First-principles data

rhombohedral diindium trioxide, (0001) facet, 9.8 Å film
functional: DFT-PBE
IP: 6.40 eV
measured: In2O3 (Ia-3): ionisation energy = 8.15 eV

orthorhombic NbTaN₂ in Imm2, (100) facet, 4.4 Å film
functional: DFT (LDA)
vacuum work function: 4.23 eV

TaNb in Pm-3m
functional: DFT-PBEsol
formation energy: 0.00 eV per atom

rhombohedral NbTiC₂ in R3̄m, (101̄0) facet, 4.5 Å film
functional: DFT-PBE
vacuum work function: 4.15 eV

half-Heusler lanthanum platinum bismuthide, neutral B interstitial, 24-atom cell, from the pure elements
functional: DFT-PBEsol
formation enthalpy: 3.34 eV

brookite (titanium(IV) oxide), (010) facet, 9.2 Å film
functional: MACE-MPA-0 (machine-learned potential)
surface energy σ: 0.74 J/m2
measured: TiO2 (brookite, Pbca): mean surface energy = 1 J/m² (calorimetry)

monoclinic In₃As₂Sb in Pm, Se-for-Sb substitution (site 1 of 2), 1 in 4
functional: DFT-PBE
remark: doubtful
ΔE_sub: -0.58 eV

hexagonal zinc(II) fluoride in P6₂22
functional: HSE06@PBE
calculated band gap: 6.65 eV
measured: ZnF2 (P42/mnm): band gap = 7.0 eV

monoclinic Al₂GaScN₄ in Pm, neutral native N interstitial, 32-atom cell, from the pure elements
functional: DFT-PBEsol
formation enthalpy: 2.89 eV

sodium lanthanum oxide, (110) surface slab, about 8 Å thick, with Lu for the outermost La
functional: DFT-PBE
IP: 4.29 eV

orthorhombic NiFe₄ in Fmmm
functional: SevenNet-0 (machine-learned potential)
lowest zone-center optical phonon frequency (negative if imaginary): 50.34 cm-1

orthorhombic NbTa₂N₃ in Amm2, C-for-N substitution (next to 2 Nb and 4 Ta), 1 in 15
functional: DFT-PBEsol
ΔE_sub: 1.89 eV

Ge3N4 in I-43d, neutral N vacancy, 28-atom cell
functional: DFT-PBE
remark: doubtful
calculated maximum gap around the Fermi energy: 0.880 eV

wurtzite cadmium monosulfide
functional: PBE+D3(BJ)
calculated band gap: 1.11 eV
measured: band gap = 2.41 eV (wurtzite, 300 K)

tetragonal tungsten digermanide in I4/mmm, Al-for-Ge substitution, 1 in 18
functional: DFT-PBEsol
ΔE_sub: -0.47 eV

Li4ZnCdCl8 in F-43m
functional: SCAN
remark: doubtful: it includes the strain energy of another functional's geometry
ΔH_mix relative to Li₂ZnCl₄ (I41/amd) and Li₂CdCl₄ (I41/amd): 4.262 meV per atom

trigonal NiLiSSe in P3m1, (112̄0) facet, 3.5 Å film
functional: DFT-PBEsol
vacuum work function: 5.37 eV

tetragonal Co₂Mo in I4₁/amd, W-for-Mo substitution, under -1.2% of biaxial strain in the (001) plane, 1 in 8
functional: DFT-PBEsol
DOS near EF (about ±0.4 eV): 1.573 states/eV per atom
near-EF spin polarization: -12.85 %
net magnetic moment of the simulation cell (spin only): 7.869 Bohr magnetons
maximum spin magnetic moment on a single atom: 0.457 Bohr magnetons

L1₀-ordered AgAu, (101) facet, 9.6 Å film
functional: DFT-PBE
DOS near EF (about ±0.2 eV): 0.303 states/eV per atom

tetragonal dihafnium silicide in I4/mcm
functional: revPBE
DOS near EF (about ±0.2 eV): 0.397 states/eV per atom

tetragonal Cd₂Mg₄P₂ICl₅ in I4/mmm
functional: PET-OMat-S (machine-learned potential)
bulk elastic modulus: 48 GPa

cubic NiPtSi in F4̄3m, Pd-for-Pt substitution, 1 in 8
functional: DFT-PBEsol
DOS near EF (about ±0.4 eV): 0.443 states/eV per atom

monoclinic Ti₃CN₂ in C2/m, neutral vacant Ti site (site 1 of 2), 30-atom cell, from the pure elements
functional: PET-MAD-S 1.6 (machine-learned potential)
formation enthalpy: 5.25 eV

orthorhombic ZrHf₂C₃ in Immm, (001) facet, 14.7 Å film
functional: DFT-PBE
DOS near EF (about ±0.2 eV): 0.296 states/eV per atom

Co₂ICl₃, two-dimensional crystal
functional: optB86b-vdW
magnetic moment: 0.97 Bohr magnetons per atom

tetragonal Al₄ZnNi in I422
functional: DFT-PBEsol
average volume per atom: 14.6 A^3/atom

matlockite-type SrFBr, (100) facet, 8.3 Å film
functional: DFT-r2SCAN
electron affinity (EA): 1.20 eV

chalcopyrite CuInS2 in I-42d, (110) surface, 5.9 Å film
functional: PBE+D4
remark: doubtful: it includes the strain energy of another functional's geometry
surface energy σ: 0.64 J/m2

GeCSi10 in P1, neutral Si vacancy (site 9 of 10), 36-atom cell
functional: DFT-PBE
mean outward displacement of first-shell atoms from the defect site: -0.279 Å
displacement d_max of the most displaced host atom: 0.575 Å

cubic Al₄As₃P in P4̄3m
functional: DFT (LDA)
hole effective mass (harmonic mean over directions): 0.246 m₀

hexagonal Mo₃NaSe₃ in P6₃/m, (0001) facet, 4.5 Å film
functional: DFT-PBE
IP: 4.27 eV

monoclinic NiCoB₂ in C2/m
functional: PW91
remark: doubtful: it includes the strain energy of another functional's geometry
formation energy: -0.32 eV per atom